According to r2SCAN with HSE06's shift, amorphous BAlMgSiON (23.5 at.% B, 12.2 at.% Al, 5.7 at.% Mg, 2.2 at.% Si, 42.4 at.% O and 14.1 at.% N) (remark: a learned potential made the glass) has a calculated Tauc gap of 5.184 eV and a refractive index at 633 nm of 1.670.
According to a learned potential, amorphous aluminum strontium silicon oxide (Al0.72Sr0.16Si0.12O1.48) has a density of 3.109 g/cm³, a number density of 76.730 atoms/nm³ and a mean coordination of the cations of 4.706.